compound; symmetry; theory; average volume per atom [A^3/atom]
Y2MnAsO8; I-4m2; PBEsol; 13.0